Simulation summary

With r2SCAN+rVV10, we obtain for an isolated slab with 8 metal-atom layers built from bulk P42/nmc Hf0.5Zr0.5O2 in the (100) orientation (hkl relative to a 3.6 Å × 3.6 Å × 5.2 Å cell, alternating Hf and Zr cation planes, each surface covered with 1 HF per 37 Å² cell) (remark: not checked against measurements; it may have no barrier to the lower form; only metastable) an average nearest-neighbour bond length in cation plane 1 counted inwards from the surface (mean of upper and lower faces) of 2.081 angstrom, an average nearest-neighbour bond length in cation plane 2 counted inwards from the surface (mean of upper and lower faces) of 2.163 angstrom, an average nearest-neighbour bond length in cation plane 3 counted inwards from the surface (mean of upper and lower faces) of 2.144 angstrom and an average nearest-neighbour bond length in cation plane 4 counted inwards from the surface (mean of upper and lower faces) of 2.152 angstrom.
Calculations on a wurtzite GaN (11-20) slab model (space group P63mc, 10 cation layers, no substrate) (H2O coverage of 3 per 29 Å² on each side) with r2SCAN+rVV10 (remark: not checked against measurements) yield an average nearest-neighbour bond length in cation plane 1 counted inwards from the surface (mean of upper and lower faces) of 1.881 angstrom, an average nearest-neighbour bond length in cation plane 2 counted inwards from the surface (mean of upper and lower faces) of 1.920 angstrom, an average nearest-neighbour bond length in cation plane 3 counted inwards from the surface (mean of upper and lower faces) of 1.944 angstrom, an average nearest-neighbour bond length in cation plane 4 counted inwards from the surface (mean of upper and lower faces) of 1.949 angstrom and an average nearest-neighbour bond length in cation plane 5 counted inwards from the surface (mean of upper and lower faces) of 1.948 angstrom.